Simulation summary

DFT-r2SCAN gives Y₃Pd₂Si₃ (1 0 0) [Cmcm] (terminated by Y₃Pd₂Si₃ over Y₃Pd₂Si₃) a surface formation energy of 1.73 J m⁻².
r²SCAN with HSE06 band edges predicts that an As_Al center in luzonite-type Ga₃AlAs₄ has a (+1/+2) level relative to the valence band maximum of 0.51 eV, a (+1/+2) level's depth below the conduction band minimum of 1.15 eV, a (0/+1) level relative to the valence band maximum of 0.97 eV and a (0/+1) level's depth below the conduction band minimum of 0.69 eV.
DFT-r2SCAN predicts that dysprosium barium copper oxide (0 0 1) [Pmmm] (terminated by Cu over 2 O) has a work function Φ of 5.72 eV.
r²SCAN with HSE06 band edges predicts that a V_Br center in Sr₂CuO₂Br [R3̄m] has an unpaired electron count at charge +1 of 0.00 and an unpaired electron count at charge 0 of 1.